DFT results

Task: estimate the DFT-r2SCAN result for Cu3PSe3S (Cm).
Answer: C44 43.4 GPa, C55 44.4 GPa, C66 21.5 GPa, C15 -0.8 GPa, C25 -0.1 GPa and C35 -1.0 GPa

Q: What does r2SCAN+rVV10 and r2SCAN give for C4H4Li2O6 (Cc, #9)?
A: The C44 is 9.8 GPa, the C55 is 15.7 GPa, the C66 is 23.3 GPa, the C15 is 3.1 GPa, the C25 is -5.3 GPa and the C35 is 3.8 GPa.

Q: What does r2SCAN+rVV10 and r2SCAN give for B2 Ca1 H10 N2 (C2, #5)?
A: The C44 is 3.9 GPa, the C55 is 4.1 GPa, the C66 is 18.6 GPa, the C15 is -0.1 GPa, the C25 is 0.0 GPa and the C35 is -2.0 GPa.

Task: estimate the r2SCAN+rVV10 and r2SCAN result for ZnIn2Se2S2 (C2).
Answer: C46 0.1 GPa

Q: What does r2SCAN+rVV10 and r2SCAN give for Bi1 Mg1 Sb1 Sr2 (Cmc21, #36)?
A: The C44 is 16.3 GPa, the C55 is 28.0 GPa and the C66 is 30.6 GPa.

Q: What does r2SCAN+rVV10 and r2SCAN give for Al1 As1 Ga2 Te3 (Cm, #8)?
A: The C44 is 31.1 GPa, the C55 is 26.3 GPa, the C66 is 18.0 GPa, the C15 is -3.2 GPa, the C25 is 5.4 GPa and the C35 is -10.8 GPa.

Q: What does r2SCAN+rVV10 and r2SCAN give for Se3 Sr1 (P-421m, #113)?
A: The C11 is 70.6 GPa, the C12 is 41.0 GPa, the C13 is 18.6 GPa, the C33 is 73.6 GPa, the C44 is 23.6 GPa and the C66 is 41.9 GPa.

Q: What does DFT-r2SCAN give for wurtzite BeTe (P63mc)?
A: The C11 is 121 GPa, the C12 is 33.7 GPa, the C13 is 20.8 GPa, the C33 is 140 GPa and the C44 is 35.3 GPa.